pristine W(110), reaction [C6H6N]* + MoCp2H2 → H* + [C6H6N]MoH(C5H5)2* (MoCp2H2 = bis(cyclopentadienyl)dihydridomolybdenum) at a full inhibitor layer of aniline (bound by aniline → C6H6N* + ½ H2; 2.7 per nm²), in-plane cell area 1.48 nm² by optB88-vdW//r²SCAN+rVV10 (remark: not checked against measurements) => reaction energy (from the separated reactants to the adsorbed products) -0.44 eV
pristine (100) surface of TiN, reaction Mo(CO)6 → Mo(CO)5* + CO* at a full inhibitor layer of CF3COOH (bound by CF3COOH → C2O2F3* + ½ H2; 5.6 per nm²), in-plane cell area 1.78 nm² by optB88-vdW//r²SCAN+rVV10 (remark: not checked against measurements; a surface atom is drawn up, over an unknown barrier; from a constrained structure, not a true saddle) => transition-state energy (relative to the separated reactants) 4.23 eV, activation barrier (from the adsorbed state) 4.68 eV, shift of the transition-state energy by the inhibitor (inhibited less uninhibited surface, each at its best site) 5.05 eV
OH-covered m-HfO2(-111) (terminal hydroxyls: 2.3 nm⁻², bridging hydroxyls: 2.3 nm⁻²), reaction RuCp2 → Ru(C5H5)* + C5H5* (RuCp2 = bis(cyclopentadienyl)ruthenium), in-plane cell area 1.31 nm² by r²SCAN+rVV10 (remark: this method missed its lab check on barriers) => transition-state energy (relative to the separated reactants) 1.14 eV
β-Si3N4(0001) with 6.0 OH and 6.0 NH per nm², carrying the product of O-H* + Mo(PhEt)2 → O-Mo(PhEt)(PhEt·H)*, reaction Mo(PhEt)(PhEt·H)* + H2 → MoH(PhEt)(PhEt·H)* + H* (with that H on an atom that held the fragment), in-plane cell area 1.50 nm² by r²SCAN+rVV10 (remark: the reference surface relaxed to a lower form; the slab has a lower form; the surface rearranged as it relaxed) => H-O distance at the transition state (a bond that the reaction forms) 1.98 Å, Mo-H distance at the transition state (a bond that the reaction forms) 2.47 Å, H-H distance at the transition state (a bond that the reaction breaks) 0.76 Å, lower bound on the transition state's imaginary frequency 305 cm-1
pristine Rh(111), HfCl4 adsorbed on a full inhibitor layer of aniline (bound by aniline → C6H6N* + ½ H2; 3.0 per nm²), in-plane cell area 0.99 nm² by r²SCAN+rVV10 (remark: r2SCAN+rVV10's magnetism here may be an artefact) => shortest distance from the molecule's Hf to an inhibitor's N 2.31 Å, height of the precursor's Hf above the undisturbed layer's top heavy atom 0.0 Å, net Bader charge of the adsorbed molecule -0.11 e
amorphous SiO2 with 4.1 OH/nm², reaction O-H* + SiH2I2 → O-SiH2I* + HI at a full inhibitor layer of (dimethylamino)trimethylsilane (bound by SiMe3(NMe2) + H* → SiC3H9* + C2H7N; 2.8 per nm²), in-plane cell area 1.45 nm² by rev-vdW-DF2//r²SCAN+rVV10 (remark: not checked against measurements; one patch of a glass that a learned potential made; the slab has a lower form) => transition-state energy (relative to the separated reactants) 1.27 eV, activation barrier (from the adsorbed state) 1.66 eV, shift of the transition-state energy by the inhibitor (inhibited less uninhibited surface, each at its best site) 1.02 eV, reaction energy (from the separated reactants to the adsorbed products) -0.23 eV, reaction energy (from the separated reactants to the separated products) 0.00 eV
wurtzite CoO(0001) with 5.7 bridging OH per nm² (a model of cobalt's native oxide), reaction HfCp(NMe2)3 → Hf(C5H5)(NMe2)2* + NMe2* (HfCp(NMe2)3 = (cyclopentadienyl)tris(dimethylamido)hafnium), 1.40 nm² cell by HSE06-D3(BJ)//r²SCAN+rVV10 (remark: not checked against measurements) => reaction energy (from the separated reactants to the adsorbed products) -1.72 eV
bare Cu(111), reaction HfCl4 → HfCl3* + Cl* at a full inhibitor layer of 1,2-ethanedithiol (bound by ethanedithiol → C2H5S2* + ½ H2; 6.1 per nm²), less one molecule per cell,, 1.48 nm² cell, gas at 10 Pa by transition-state theory on rev-vdW-DF2//r²SCAN+rVV10 (remark: not checked against measurements; a surface atom is drawn up, over an unknown barrier; an unconfirmed saddle; the reference layer relaxed to a lower form; with estimated vibrations) => log10 of the rate constant of the reaction from the adsorbed state in s⁻¹ (250 °C) -5.5
4H-SiC(0001) slab with every top-layer silicon atom terminated by one hydrogen atom, reaction Si-H* + MoCl5 → Si-MoCl4* + HCl, 0.98 nm² periodic slab, gas held at 10 Pa by transition-state theory on optB88-vdW//r²SCAN+rVV10 (remark: r2SCAN+rVV10 missed its lab check on sticking probabilities; from a constrained structure, not a true saddle; on the hexagonally stacked one of this polytype's two terraces; with estimated vibrations) => log10 of the rate constant of the reaction from the adsorbed state in s⁻¹ (250 °C) -7.5
Si(100)-(2×1), with one NH2 and one H on each dimer, and every NH2 on the same side of the row, reaction N-H* + MoO2Cl2 → N-MoO2Cl* + HCl, 1.18 nm² cell by HSE06-D3(BJ)//r²SCAN+rVV10 (remark: not checked against measurements; the adsorbed by-product has given its proton to another atom) => reaction energy (from the separated reactants to the adsorbed products) -1.15 eV, desorption energy of the gaseous product 0.93 eV
pristine Ru(10-10), reaction Hf(NMe2)4 → C8H23HfN4* + H* (by C-H scission; Hf(NMe2)4 = tetrakis(dimethylamido)hafnium) at a full inhibitor layer of aniline (bound by aniline → C6H6N* + ½ H2; 3.3 per nm²), less one molecule per cell,, in-plane cell area 0.92 nm² by optB88-vdW//r²SCAN+rVV10 (remark: not checked against measurements; crowded by its periodic images; its electronic state is in doubt; r2SCAN+rVV10's magnetism here may be an artefact) => activation barrier (from the adsorbed state) 0.89 eV
pristine Mo(110), reaction MoCl5 → MoCl4* + Cl* at a full inhibitor layer of (dimethylamino)dimethyl(3,3,3-trifluoropropyl)silane (bound by SiMe2(C2H4CF3)(NMe2) → SiC7H15NF3* + ½ H2; 2.0 per nm²), 1.54 nm² periodic slab, gas held at 10 Pa by transition-state theory on r²SCAN+rVV10 (remark: not checked against measurements; from a constrained structure, not a true saddle; the adsorbed precursor is ionized, so this holds only at about one per cell; the top may be a constrained point on the way into the layer; with estimated vibrations) => log10 of the prefactor of the reaction from the adsorbed state in s⁻¹ (400 °C) 12.4, log10 of the rate constant of the reaction from the adsorbed state in s⁻¹ (400 °C) 5.0